Simulation summary

crystal	system	method	remark	result
free-standing (-111) slab of monoclinic (P21/c) HfO2 with 6 cation layers	H2O coverage of 2 per face, 2 Al in place of Hf and 1 missing O per 44 Å² cell, dopants in the second cation plane from the surface	LDA on r²SCAN+rVV10 geometries	not checked against measurements; sensitive to the arrangement of H	doping-induced shift of the dopant-side vacuum level relative to the far-side vacuum level -0.37 eV
free-standing (-111) slab of monoclinic (P21/c) ZrO2 with 6 cation layers	H2O coverage of 2 per face, 2 Y in place of Zr and 1 missing O per 44 Å² cell, dopants in the second cation plane from the surface	r²SCAN+rVV10	not checked against measurements; sensitive to the arrangement of H	doping-induced shift of the dopant-side vacuum level relative to the far-side vacuum level -0.39 eV
slab model of the orthorhombic Pca21 ZrO2 (001) surface (free-standing, 6 cation layers)	polar axis [001], (1×2) slab, 2 OH⁻/H⁺ adsorbed on the positive/negative faces and 1 Zr-site Hf per 53 Å² cell, dopants in the first cation layer of the negatively polarized face	PBEsol on r²SCAN+rVV10 geometries	not checked against measurements; sensitive to the arrangement of H	dopant-induced shift in the vacuum-level step ΔE_vac (P+ surface minus P− surface) 0.00 eV
a free-standing (001) film of 6 cation layers cut from polar orthorhombic (Pca21) ZrO2	polar axis c, 1×2 cell, with 2 × (OH⁻ added on the positive face and H⁺ added on the negative face), doped with 2 Ga for Zr and 1 O vacancy per 53 Å² cell, dopants in the middle layers	r²SCAN+rVV10	not checked against measurements; the doped film is only metastable; includes a rearrangement of a face; sensitive to the arrangement of H; its sign can depend on which middle layer the dopants took	dopant-induced shift in the vacuum-level step ΔE_vac (P+ surface minus P− surface) -0.84 eV
t-HfO2 (101) slab in vacuum (P42/nmc, 6 cation layers)	indexed on a 3.6 × 3.6 × 5.2 Å cell, with 2 H2O taken up on each face, doped with 1 La for Hf and 1 interstitial H per 45 Å² cell, dopants in the second cation layer at the face with the lower vacuum level before doping	LDA on r²SCAN+rVV10 geometries	not checked against measurements; the doped film is only metastable; sensitive to the arrangement of H	Δ(ΔE_vac) on doping (higher minus lower vacuum-level face of the undoped film) 0.82 eV
free-standing (-111) slab of monoclinic (P21/c) HfO2 with 6 cation layers	H2O coverage of 2 per face, 2 Y in place of Hf and 1 missing O per 44 Å² cell, dopants in the second cation plane from the surface	r²SCAN+rVV10	not checked against measurements; sensitive to the arrangement of H	doping-induced shift of the dopant-side vacuum level relative to the far-side vacuum level -0.08 eV
slab model of the orthorhombic Pca21 Hf0.5Zr0.5O2 (001) surface (free-standing, 6 cation layers)	polar axis c, Hf and Zr in alternate planes, 1×2 cell, with 2 × (OH⁻ added on the positive face and H⁺ added on the negative face), doped with 1 Ce for Hf per 53 Å² cell, dopants in the outermost cation layer at the polarization's positive face	LDA on r²SCAN+rVV10 geometries	not checked against measurements; sensitive to the arrangement of H	dopant-induced shift in the vacuum-level step ΔE_vac (P+ surface minus P− surface) 0.05 eV
free-standing (-111) slab of monoclinic (P21/c) Hf0.5Zr0.5O2 with 6 cation layers	Hf and Zr in alternate planes, with 2 H2O taken up on each face, doped with 2 La for Hf and 1 O vacancy per 44 Å² cell, dopants in the outermost cation layer at the face with the higher vacuum level before doping	r²SCAN+rVV10	not checked against measurements; includes a lasting rearrangement of the host; sensitive to the arrangement of H	Δ(ΔE_vac) on doping (higher minus lower vacuum-level face of the undoped film) -0.36 eV
free-standing (001) slab of monoclinic (P21/c) Hf0.5Zr0.5O2 with 6 cation layers	Hf and Zr in alternate planes, 2×1 cell, bare, doped with 1 Si for Hf per 53 Å² cell, dopants in the middle layers	PBEsol on r²SCAN+rVV10 geometries	not checked against measurements; its sign can depend on which middle layer the dopants took	Δ(ΔE_vac) on doping (higher minus lower vacuum-level face of the undoped film) -0.04 eV
a free-standing (111) film of 6 cation layers cut from polar orthorhombic (Pca21) Hf0.5Zr0.5O2	polar axis c, Hf and Zr in alternate planes, 1×2 cell, with 2 × (OH⁻ added on the positive face and H⁺ added on the negative face), doped with 2 Y for Hf and 1 O vacancy per 91 Å² cell, dopants in the outermost cation layer at the polarization's negative face	LDA on r²SCAN+rVV10 geometries	not checked against measurements; includes a lasting rearrangement of the host; sensitive to the arrangement of H	dopant-induced shift in the vacuum-level step ΔE_vac (P+ surface minus P− surface) 0.50 eV
a free-standing (001) film of 6 cation layers cut from polar orthorhombic (Pca21) Hf0.5Zr0.5O2	polar axis c, Hf and Zr in alternate planes, 1×2 cell, with 2 × (OH⁻ added on the positive face and H⁺ added on the negative face), doped with 2 Lu for Hf and 1 O vacancy per 53 Å² cell, dopants in the outermost cation layer at the polarization's positive face	r²SCAN on r²SCAN+rVV10 geometries	not checked against measurements; includes a lasting rearrangement of the host; sensitive to the arrangement of H	dopant-induced shift in the vacuum-level step ΔE_vac (P+ surface minus P− surface) 0.50 eV
a free-standing (0001) film of 7 cation layers cut from wurtzite (P63mc) GaN	2×2 cell, with 3 × (OH⁻ added on the positive face and H⁺ added on the negative face), doped with 1 Al for Ga per 35 Å² cell, dopants in the middle layers	PBEsol on r²SCAN+rVV10 geometries	not checked against measurements; sensitive to the arrangement of H; its sign can depend on which middle layer the dopants took	dopant-induced shift in the vacuum-level step ΔE_vac (P+ surface minus P− surface) 0.05 eV